Simulation summary

Q: What does r2SCAN meta-GGA give for Y2Mo2Ge2C (100) (space group C2/m) (9.2 Å thick)?
A: The mean nearest-neighbor separation is 2.287 Å, the z_max − z_min of the slab's atomic positions is 8.008 Å and the shortest interatomic distance is 1.853 Å.

Q: What does DFT-LDA give for vanadium-site Ti (site 1 of 2) in TaV3Mo4 (space group Pmmm) (on 1 of 12 sublattice sites)?
A: The electronic DOS in a window of about ±0.4 eV centered on the Fermi energy is 0.888 states/eV per atom.

Q: What does vdW-DF2 give for Ta2MoGa2 (space group P4/mbm)?
A: The electronic DOS in a window of about ±0.2 eV centered on the Fermi energy is 0.298 states/eV per atom.

Q: What does GGA-PBEsol give for HfPt4In (space group P2_1/m)?
A: The electronic DOS in a window of about ±0.4 eV centered on the Fermi energy is 0.381 states/eV per atom.

Q: What does GGA-PBEsol give for VB (110) (space group I4_1/amd) (4.2 Å thick)?
A: The electronic DOS in a window of about ±0.2 eV centered on the Fermi energy is 0.674 states/eV per atom.

Task: estimate the GGA-PBEsol result for Zn-site Hg in Au7Zn (space group Fm-3m) (on 1 of 4 sublattice sites).
Answer: electronic DOS in a window of about ±0.4 eV centered on the Fermi energy 0.309 states/eV per atom

Q: What does r2SCAN meta-GGA give for Ti2PdN (11-20) (space group R-3m) (7.3 Å thick)?
A: The calculated VBM–CBM gap is 0.00 eV.

Q: What does r2SCAN+D3(BJ) give for Se-site As (site 1 of 5) in HfSSe (space group P1) (on 1 of 10 sublattice sites) (remark: doubtful)?
A: The net spin magnetization integrated over the cell is 0.228 μ_B and the largest local spin magnetic moment μ_spin is 0.067 μ_B.